Calculated properties

crystal  space group  system  method  remark  result  lab value
ordered Ba₀.₅Sr₀.₅O  P4/mmm, No. 123  (110)-oriented surface, slab thickness = 10.9 Å  DFT-PBE  -  calculated band gap E_g 1.94 eV  -
TaRuCoAl  P4mm, No. 99  -  MACE-MPA-0 (machine-learned potential)  -  ΔE_f -0.52 eV atom⁻¹  -
RuCuAl₄  P4/mmm, No. 123  -  LDA (VWN)  -  calculated band gap E_g 0.00 eV  -
zirconia (ZrO₂)  P4₂/nmc, No. 137  (100)-oriented surface, slab thickness = 3.6 Å  PBE0@PBE  -  VBM depth below vacuum 7.66 eV  -
Hf2ZrSe5Te  -  sheet  DFT (LDA)  -  electron affinity χ 5.25 eV  -
CSi2  Imm2  (100) surface, 9.7 Å film  RPBE  -  electron affinity χ 4.70 eV  -
BN  F-43m  -  PET-OMAD-S+D3(BJ) (machine-learned potential)  -  compression modulus 372 GPa  bulk modulus = 400 GPa (cubic)
Cs₄HFI₂  Cmmm, No. 65  -  SCAN  doubtful: it includes the strain energy of another functional's geometry  ΔE_f -1.65 eV atom⁻¹  -
NaAgCl2  P3m1  Cd substituting for Na (site 2 of 3), 11.1% Cd  DFT-r2SCAN  -  cell parameter a 3.979 Å; lattice parameter c 19.13 Å; average bond length at the dopant site (6 nearest neighbors) 2.938 Å; per-atom volume change ΔV/V_0 1.351 %  -
chalcopyrite CuAlSe2  I-42d  (110) surface, 7.9 Å film  DFT-PBE  doubtful: it includes the strain energy of another functional's geometry  surface energy 0.41 J m⁻²  -
YSc2In2N5  Imm2  (010) surface, 9.2 Å film  DFT (LDA)  -  electron affinity χ 3.29 eV  -
C38-type manganese aluminum germanide  -  (001)-oriented surface, slab thickness = 11.7 Å  PW91  doubtful: it includes the strain energy of another functional's geometry  surface energy 1.21 J m⁻²  -
ullmannite-type PdSbSe  -  neutral Nᵢ center, supercell size: 24 atoms  AM05  -  DOS near E_F (about ±0.4 eV) 0.410 states/eV per atom  -
Ni6Al2In7  R3  -  DFT-PBEsol  doubtful: it includes the strain energy of another functional's geometry  energy relative to the composition-weighted average of Ni₂In₃ and Ni₂Al₃ in their P-3m1 forms 41.95 meV per atom  -
InGa₃AlSb₅  Cm, No. 8  neutral V_Sb center (next to 1 Al and 3 Ga), 30-site supercell, all Δμ = 0 relative to the elemental phases  DFT-r2SCAN  doubtful: it includes the strain energy of another functional's geometry  formation enthalpy 3.47 eV  -
Al₂Cu  -  (001) film, ~13 Å thick ({111} of the parent cubic lattice), outermost Cu replaced by Ni  DFT (LDA)  -  DOS near E_F (about ±0.2 eV) 0.432 states/eV per atom  -